Ga3PAsSb (P3m1, trigonal), Si_Sb, 1 in every 4 substituted
functional: PBEsol
a-axis lattice constant: 4.002 Å
unit-cell parameter c: 9.955 Å
average distance from the dopant site to its 4 nearest neighbors: 2.374 Å
change in cell volume per atom: -2.848 %